formula	symmetry	case	theory	remark	result
CaAu2P	Cm	-	PET-OMat-S (machine-learned potential)	-	lowest optical phonon at the zone centre (negative if imaginary) 46.85 cm⁻¹
Fr4Na4Te3Se	I4mm	+3% uniaxial strain along [110], other dimensions held	HSE06 hybrid DFT	-	lowest optical phonon at the zone centre (negative if imaginary) 24.90 cm⁻¹
tetragonal HfTi2AlB	No. 123	-	BEEF-vdW	-	lowest optical phonon at the zone centre (negative if imaginary) 157.5 cm⁻¹
PbGe3	R3m	on the lattice of SnGe3	r2SCAN meta-GGA	-	lowest optical phonon at the zone centre (negative if imaginary) 25.15 cm⁻¹
cubic AuAl	No. 198	-	r2SCAN meta-GGA	-	lowest optical phonon at the zone centre (negative if imaginary) 46.12 cm⁻¹
SnCd4Se4Te	R3m	-	r2SCAN+rVV10	-	lowest optical phonon at the zone centre (negative if imaginary) 39.00 cm⁻¹
tetragonal SnO2 (stannic oxide)	No. 87	-	HSE06 hybrid DFT	-	lowest optical phonon at the zone centre (negative if imaginary) 89.35 cm⁻¹
BaSrAu2P2	P-3m1	on the lattice of BaSrAg2P2	DFT (PBEsol)	-	lowest optical phonon at the zone centre (negative if imaginary) 58.21 cm⁻¹
orthorhombic In3Ga2AlSb6	No. 21	-	PET-OMAD-S (machine-learned potential)	-	lowest optical phonon at the zone centre (negative if imaginary) 44.43 cm⁻¹; mean lattice thermal conductivity at 300 K 9.118 W/(m K); mean lattice thermal conductivity at 300 K with a single isotope of each element 9.169 W/(m K)
trigonal Ga5AlP6	No. 156	-	r2SCAN meta-GGA	-	lowest optical phonon at the zone centre (negative if imaginary) 52.87 cm⁻¹; mean electronic relative permittivity 9.008; long-wavelength refractive index (mean over directions) 3.001; birefringence (extraordinary less ordinary index) -0.010
hexagonal MnO (manganese monoxide)	No. 186	using the CdO cell parameters	r2SCAN meta-GGA	-	lowest optical phonon at the zone centre (negative if imaginary) 71.52 cm⁻¹
cubic Nb4Rh4Sn3Sb	No. 215	+1% equibiaxial strain in (111), other strain components zero	r2SCAN meta-GGA	-	lowest optical phonon at the zone centre (negative if imaginary) 68.86 cm⁻¹
hexagonal Pt2Ge	No. 194	-	r2SCAN meta-GGA	-	lowest optical phonon at the zone centre (negative if imaginary) -126.7 cm⁻¹
orthorhombic LiMgAuSe2	No. 49	-	DFT (PBEsol)	-	lowest optical phonon at the zone centre (negative if imaginary) 29.33 cm⁻¹; mean electronic relative permittivity 7.022; long-wavelength refractive index (mean over directions) 2.650
triclinic Sn3Pb5O12	No. 1	+1% equibiaxial strain in (001), other strain components zero	DFT (PBEsol)	-	lowest optical phonon at the zone centre (negative if imaginary) 40.35 cm⁻¹
trigonal Si5C	No. 156	-	DFT (PBEsol)	-	lowest optical phonon at the zone centre (negative if imaginary) 95.54 cm⁻¹
orthorhombic PtCd2	No. 63	-	PET-OMAD-S (machine-learned potential)	-	lowest optical phonon at the zone centre (negative if imaginary) 61.64 cm⁻¹
tetragonal KCoO2	No. 129	+2% equibiaxial strain in (001), other strain components zero	PET-OMat-S (machine-learned potential)	not the ground state	lowest optical phonon at the zone centre (negative if imaginary) 117.6 cm⁻¹
tetragonal CaHfPt2	No. 123	-	PET-OMat-S (machine-learned potential)	-	lowest optical phonon at the zone centre (negative if imaginary) 71.73 cm⁻¹
Cd7ZnSe8	P3m1	-	r2SCAN meta-GGA	-	lowest optical phonon at the zone centre (negative if imaginary) 17.03 cm⁻¹; mean lattice thermal conductivity at 300 K 4.518 W/(m K); lattice thermal conductivity across the c axis at 300 K 4.658 W/(m K); lattice thermal conductivity along the c axis at 300 K 4.237 W/(m K); mean lattice thermal conductivity at 300 K with a single isotope of each element 4.598 W/(m K)
orthorhombic K2CaH3F	No. 71	-	HSE06 hybrid DFT	-	lowest optical phonon at the zone centre (negative if imaginary) 62.46 cm⁻¹
hexagonal MgCdZnSe3	No. 186	-	PET-OMAD-S (machine-learned potential)	-	lowest optical phonon at the zone centre (negative if imaginary) 20.90 cm⁻¹; mean lattice thermal conductivity at 300 K 5.088 W/(m K); lattice thermal conductivity across the c axis at 300 K 5.497 W/(m K); lattice thermal conductivity along the c axis at 300 K 4.268 W/(m K); mean lattice thermal conductivity at 300 K with a single isotope of each element 5.259 W/(m K)
AgGaSn2	P4/mmm	-	r2SCAN meta-GGA	-	lowest optical phonon at the zone centre (negative if imaginary) 26.48 cm⁻¹
TaSiP	P4/nmm	-	PET-MAD-S 1.6 (machine-learned potential)	-	lowest optical phonon at the zone centre (negative if imaginary) 106.2 cm⁻¹